LAK on r2SCAN geometries gives an O atom (bonded to 1 In and 3 Ga; 3.16 Å from the defect) at an O vacancy holding two H (charge 0; as two H on metals; the missing O was bonded to 2 In, 1 Ga and 1 Zn; nearest metals In at 2.1 Å, Zn at 2.2 Å, Ga at 2.3 Å, In at 2.6 Å and Zn at 3.0 Å) in InGaZnO4 in the amorphous phase (remark: such values missed their lab check; a learned potential made the glass) a ¹⁷O quadrupole coupling C_Q (eQV_zz/h) of -2.73 MHz.